Crystal & Symmetry & Case & Theory & Surface energy [J/m²] \\
\hline
MgCd2Se3 & Cmc21 & (100) surface & DFT (r2SCAN) & 0.3 \\